Simulation summary

SrCaSn2Te4 (#10), neutral Te vacancy (VTe) (next to 2 Ca, 3 Sn and 1 Sr), 32-atom cell / HSE06 / calculated widest gap near the Fermi level 1.138 eV / calculated gap between filled and empty levels 1.138 eV
MgLa2IrO6 (#14), (010) surface plane, 8.4 Å film / HSE06 (remark: doubtful: it includes the strain energy of another functional's geometry) / surface energy 1.40 J/m²
BeCu2SnTe4 (#82), substitutional Bi impurity at the Te site (BiTe), 1 in 16 / r2SCAN / lattice constant a 6.010 Å / lattice constant c 12.03 Å / mean distance from the doped site to its 4 nearest neighbours 2.666 Å / change in volume per atom 0.313 %
In4Sn5 (#139) / HSE06 (remark: doubtful) / density of states within about 0.4 eV of the Fermi level 0.413 states/eV per atom
RuCrP2 (Pmc21), (010) surface, 12.2 Å film / r2SCAN / surface energy 2.39 J/m²
LaFe2PN (#63), substitutional Se impurity at the P site (SeP), 1 in 6 / HISS (remark: doubtful: it relaxed to a cell whose proportions differ from the given one's by over 8%) / density of states within about 0.4 eV of the Fermi level 0.109 states/eV per atom / spin polarisation near the Fermi level -84.49 % / net spin moment of the cell 40.99 μB / largest spin moment on one atom 3.248 μB
V8Pt (#139), (101) surface plane, 11.4 Å film / HSE06 / density of states within about 0.2 eV of the Fermi level 0.682 states/eV per atom
LaYBi (#139) / PBEsol (remark: without LO-TO splitting) / top optical phonon 139 cm⁻¹
AgZn2BO4 (I-42m), (100) surface, 7.1 Å film / PBEsol / electron affinity 5.80 eV
CaRuO3, (001)-oriented film, about 8 Å thick, with Se for the outermost O / LDA / net moment 0.07 μB per atom
InGa4NAs4 (#8) / HSE06 / calculated smallest direct gap 0.184 eV
InGa6As7 (#8), neutral Ga vacancy (VGa) (site 5 of 6), 42-atom cell / PBEsol+D3(BJ) (remark: doubtful: the moment doesn't fit the electron count, so bands are partly filled on this k-mesh) / net spin moment of the cell 0.730 μB / largest spin moment on one atom 0.191 μB
Li2Ba2SbBi (P-6m2) / r2SCANh / calculated widest gap near the Fermi level 1.425 eV / calculated gap between filled and empty levels 1.425 eV
CoNi3Cu2 (P-3m1), (0001) surface, 18.2 Å film / HSE06 / calculated band gap 0.00 eV
Mg2Pb3S3Se2 (#160), (11-20) surface plane, 6.0 Å film / HSE06 / calculated band gap 0.93 eV
Cd4Pt4Si3Ge (Pm) / PBEsol / density of states within about 0.4 eV of the Fermi level 0.311 states/eV per atom / energy of mixing from CdPtSi and CdPtGe in the Pnma structure -0.169 meV/atom
Ag12In6Sn (#148), neutral In vacancy (VIn), 38-atom cell, from the pure elements / r2SCAN+D3(BJ) / defect formation energy 0.23 eV
La2IrRhP2O2 (#115), neutral O vacancy (VO) (site 2 of 2), 32-atom cell, from the pure elements / HSE06 (remark: doubtful: it includes the strain energy of another functional's geometry) / defect formation energy 5.26 eV
TiCl2 (#160), freestanding sheet, 4 layers / HSE06+D3(BJ) / calculated band gap 1.29 eV
PtSeTe (#156), neutral Se vacancy (VSe) (site 2 of 4), 36-atom cell, from the pure elements / PET-OMat-S (machine-learned potential) (remark: doubtful: it includes the strain energy of another functional's geometry) / defect formation energy 1.63 eV
Mg6IrBi2 (#157), substitutional Mn impurity at the Ir site (MnIr), 1 in 6 / r2SCAN / lattice constant a 8.039 Å / lattice constant c 3.691 Å / mean distance from the doped site to its 9 nearest neighbours 2.839 Å / change in volume per atom 0.479 %
gamma′-TaCo3, substitutional Pb impurity at the Ta site (PbTa), 1 in 8 / HSE06 / density of states within about 0.4 eV of the Fermi level 0.308 states/eV per atom
LiMoOsAl (#216), (110) surface plane, 10.6 Å film / MS-PBEl (remark: doubtful: it includes the strain energy of another functional's geometry) / surface energy 2.46 J/m²
CdAlInO4 (#74) / HSE06 / volume 12.1 Å³ per atom